Simulation summary

Zr3MoAl2N2(11-20) surface [P3m1], 7.9 Å thin film; GGA-PBEsol; electronic density of states near the Fermi level (within about 0.2 eV) 0.581 states/eV per atom
Sn2HfSiO6 [R3], isolated sheet, 4 layers thick; rVV10; cleavage energy E_cl 0.36 J m⁻²
Y2RhZn6 [P-3m1]; HSE; calculated electronic band gap 0.00 eV
Fe3PbGe2 [P6/mmm]; PBEsol+SOC; magnetization M 0.58 Bohr magnetons per atom
Ag7AuAlGeSb [Cm]; r²SCAN; transverse acoustic velocity v_T in polycrystalline form 1.455 km s⁻¹; Debye temperature (elastic) 187.4 K
Ti5CN4(110) surface [I4/mmm], 8.4 Å thin film; GGA-PBEsol; electronic density of states near the Fermi level (within about 0.2 eV) 0.393 states/eV per atom
ZrPdAs [P6_3/mmc], Hf atom occupying a Zr lattice site (site 1 of 2), 1/16 substitution; HSE; calculated HOMO-LUMO gap 0.132 eV
NiSe2V2O10 [P-1]; DFT-LDA; highest spin moment of any atom 1.420 Bohr magnetons
BaPdSn(001) surface [P2_13], 7.1 Å thin film; r²SCAN; WF 3.26 eV
HgPb3Te4 [Pm-3m]; GGA-PBEsol; polycrystalline shear modulus in the Voigt-Reuss-Hill approximation 20.93 GPa; Hill-averaged Young's modulus 54.48 GPa; ν_VRH 0.302; polycrystalline longitudinal elastic wave velocity v_l 2.917 km s⁻¹; transverse acoustic velocity v_T in polycrystalline form 1.554 km s⁻¹; Debye temperature (elastic) 162.9 K
Ta2Ni2GeSi [Pmc2_1]; GGA-PBEsol; Debye temperature (elastic) 391.9 K
MgCd2Zn3S6 [Cm]; r²SCAN; a-axis length 14.61 Å; lattice parameter b 3.942 Å; cell parameter along the c axis 9.483 Å
VRh2Pt(100) surface [Ama2], 8.6 Å thin film; MS1; electronic density of states near the Fermi level (within about 0.2 eV) 0.992 states/eV per atom
Sn2Ge4SeTe5 [Pm], neutral Sn interstitial, 48-atom host supercell; SCAN+rVV10; calculated HOMO-LUMO gap 0.000 eV
In2S3 [R-3c]; r²SCAN; calculated maximum gap around the Fermi energy 1.007 eV; calculated HOMO-LUMO gap 1.007 eV; vs experiment: In2S3 (β, I41/amd): band gap 2.0 eV (direct)
ZnSnBi2(110) surface [I-42d], 6.9 Å thin film; HSE (remark: doubtful: it includes the strain energy of another functional's geometry); surface energy 0.38 J m⁻²
CaSb(10-10) surface [P6_3/mmc], 16.4 Å thin film; HSE (remark: doubtful: it includes the strain energy of another functional's geometry); surface energy 0.47 J m⁻²
BiInSe3 [Pnma], (010) surface, 8.2 Å film; BLYP; ionization energy 5.37 eV
LaZn3Si [I4mm], neutral antisite Zn on the Si sublattice, 25-atom host supercell; HSE; electronic density of states near the Fermi level (within about 0.4 eV) 0.295 states/eV per atom
Zr4AlAs(101) surface [P4/mcc], 6.3 Å thin film; r2SCAN+SOC (remark: doubtful: it includes the strain energy of another functional's geometry); surface energy 1.83 J m⁻²
ordered LaP0.2As0.8(100) surface [Immm], 8.6 Å thin film; DFT-LDA (remark: doubtful: it includes the strain energy of another functional's geometry); surface energy 1.31 J m⁻²
CaYPt4In2 [P-6m2]; PET-OMat-S (machine-learned potential); elastic stiffness coefficient c44 31.28 GPa; ν_VRH 0.345; polycrystalline longitudinal elastic wave velocity v_l 3.493 km s⁻¹; transverse acoustic velocity v_T in polycrystalline form 1.700 km s⁻¹; Debye temperature (elastic) 206.6 K
PtAuAg2 [R-3m], (11-20) surface, 7.0 Å film; r²SCAN; WF 4.52 eV
Pt5GaAs [P4/mmm], neutral As vacancy, 28-atom cell; r²SCAN; electronic density of states near the Fermi level (within about 0.4 eV) 0.539 states/eV per atom